Computed values

At the PET-MAD-S 1.6+D3(BJ) (machine-learned potential) level, hexagonal B₂NP (P6̄m2) shows a formation enthalpy of 0.09 eV per atom.